First-principles data

- CdHgSe2 in Cm: LDA heat of formation -0.36 eV/atom
- NaMg₂Cd₂P₃ in R3̄m: PBEsol heat of formation -0.41 eV/atom
- LiCuGa2Se2S2 in C2: HSE06 heat of formation -0.89 eV/atom
- ordered CdS₀.₂₅Te₀.₇₅ in Pmm2: PBEsol heat of formation -0.43 eV/atom
- BaCa₂Y in P4/mmm: LDA (remark: doubtful: it includes the strain energy of another functional's geometry) heat of formation 0.14 eV/atom
- ordered ZnGe₀.₅Si₀.₅Sb₂ in I4̄: r²SCAN heat of formation -0.04 eV/atom
- MgHf3O4 in Pm-3m: HSE06 heat of formation -1.94 eV/atom
- HgZn₅Se₂Te₄ in P3m1: r²SCAN heat of formation -0.55 eV/atom